First-principles data

With vdW-DF-cx, we obtain for ordered In0.5Ga0.5P0.25Sb0.75 in Amm2 a calculated VBM–CBM gap of 0.00 eV.